## monoclinic ZrO2 [P21/c], Fe on Zr's site, charge +2, spin 3, about C1 symmetry, nucleus: Zr with 7 O at 2.04 to 2.28 Å, 3.13 Å from the atom with the most spin
r²SCAN on HSE06 geometries results
remark: hardly checked against measurements for such a metal; the isotropic part is numerically unsure by about 3 MHz; the isotropic part lacks core polarization; in a test radical the isotropic part was over 25% off the all-electron value
⁹¹Zr Fermi contact term A_iso: -2.24 MHz